First-principles data

We ran DFT-r2SCAN on C on O's site next to Y on Hf's site in monoclinic HfO2 (P21/c) (charge +3, at a 3-fold site of O, C1 symmetry, atom: the defect's C, with 2 O, 1 Hf and 1 Y as neighbours) and found that its largest wavenumber from the one-atom partial Hessian (rest of the lattice frozen) is 1148 cm^-1, its middle principal Einstein frequency of the atom with the rest of the lattice held fixed is 1018 cm^-1 and its ν̃_E (softest axis, all other atoms fixed) is 330 cm^-1. We ran DFT-r2SCAN on a pair made of a S-for-O substitution and an O interstitial in alpha-quartz silicon dioxide (charge +1, C1 symmetry, atom: the defect's O, with 1 S and 1 Si as neighbours) and found that its largest wavenumber from the one-atom partial Hessian (rest of the lattice frozen) is 887 cm^-1, its middle principal Einstein frequency of the atom with the rest of the lattice held fixed is 529 cm^-1 and its ν̃_E (softest axis, all other atoms fixed) is 234 cm^-1. We ran RPBE at r²SCAN's lattice on the O interstitial in 4H-carborundum (P6₃mc) (4H polytype, charge -2, C3v symmetry, atom: the defect's O, with 4 Si as neighbours) (remark: further local modes may be missing) and found that its largest wavenumber from the one-atom partial Hessian (rest of the lattice frozen) is 651 cm^-1.